At the HSE06 hybrid DFT level, the (C$_{\mathrm{S}}$ + W$_{\mathrm{Mo}}$) complex in 2H-molybdenum(IV) sulfide [P6$_{3}$/mmc] (2H phase, experimental lattice parameters, -1 charge state, Cs symmetry) shows a bond length r(C–W) in the defect centre of 2.036 Å.